Computed values

compound  system  method  remark  result
otherwise hydrogen-covered silicon (001)-(2×1) surface  reaction H2O(g) → OH* + H* (dissociative adsorption) at neighbouring atoms of two dimers in one row (bare Si and bare Si), in-plane supercell area 2.36 nm²  r2SCAN+rVV10  this method missed its lab check on barriers  energy barrier measured from the adsorbed state 0.04 eV; apparent activation energy (TS relative to the separated reactants) -0.65 eV; energy barrier of the reverse step 2.24 eV
amorphous SiO<sub>2</sub> with 4.1×10¹⁴ OH/cm²  reaction OH* + MeSO3H → O3SMe* + H2O (MeSO3H = methanesulfonic acid), in-plane cell area 1.45 nm²  HSE06-D3(BJ)//r2SCAN+rVV10  r2SCAN+rVV10 missed its lab check on barriers; one patch of a glass that a learned potential made; the slab has a lower form  reaction barrier from the adsorbed state 0.75 eV; apparent barrier (transition state vs. separated reactants) -0.57 eV
(2×1) phase of H-covered Si(001)  reaction GeH4(g) + H* → GeH3* + H2(g) (exchange with a surface group; the molecule's Ge atom gives one of its own H atoms to the leaving group, and takes the surface's) at a surface Ge atom next to Si, in-plane supercell area 2.36 nm²  ωB97M-V//r2SCAN+rVV10  not checked against measurements  energy barrier measured from the adsorbed state 2.26 eV; apparent activation energy (TS relative to the separated reactants) 2.00 eV; reverse reaction barrier relative to the adsorbed product state 2.42 eV; max(E<sub>j</sub> − E<sub>i</sub>) over all states i and later states j of the reaction path, including the desorbed state 2.26 eV